First-principles data

formula & symmetry & case & functional & remark & CQ(²⁵Mg) [MHz] & spin density integrated over the atom's Voronoi cell [electrons] \\
\hline
4H-SiC & P6₃mc, No. 186 & Mg_Si-Sc_Si complex, 4H polytype, charge 0, spin 3/2, on the hexagonal site of Si and the quasi-cubic site of Si, about Cs symmetry, nucleus: Mg with 4 C at 2.08 to 2.12 Å, part of the defect, 2.08 Å from the atom with the most spin & r2SCAN on HSE06 geometries & the ground state is unsure & -3.74 & 0.121 \\
MgO & Fm3̄m, No. 225 & N_O-N_O complex, charge +3, spin 1/2, about C2v symmetry, nucleus: Mg with 5 O at 1.97 to 2.13 Å and 1 N at 2.17 Å, 2.17 Å from the atom with the most spin, mean of 2 alike & DD-PBE0 on HSE06 geometries & - & 1.45 & 0.021 \\